Simulation summary

F-43m InAs containing 2.8×10²⁰ cm⁻³ of S_As defects (1.56% of As sites) (regular array of uncharged dopant atoms, r2SCAN+rVV10-optimized cell of the undoped host, spin-orbit effects omitted) was studied in r2SCAN (remark: not checked against measurements; the sampled k-points may miss some valleys), where its Fermi level above the conduction band edge (undoped host with as many electrons in jellium) equals 1.201 eV.
gaseous Mo(OMe)5 was studied in ωB97M-V//PBE0-D3(BJ), where its ground-state spin multiplicity equals 2.
the loss of one O atom from adsorbed CCHCCHCHCHCO to the Rh(111) surface, leaving CCHCHCHCCHC* and O* was studied in rev-vdW-DF2 (remark: not checked against measurements), where its reaction energy (each species adsorbed separately) equals -0.11 eV.
Within PBEsol on r2SCAN+rVV10 geometries, (Al, F) co-substituted perovskite BaTiO3 (1 Al on Ti sites and 1 F on O sites per 8 formula units) (lowest-energy configuration found, zero stress, space group Cm, pseudocubic axes with a ≤ b ≤ c) (remark: not checked against measurements) is found to have a mean Born effective charge of Al along a of 4.25 e, a mean Born effective charge of Al along b of 4.25 e, a mean Born effective charge of Al along c of 3.48 e, a mean Born effective charge of O along a of -3.06 e, a mean Born effective charge of O along b of -3.06 e and a mean Born effective charge of O along c of -2.74 e.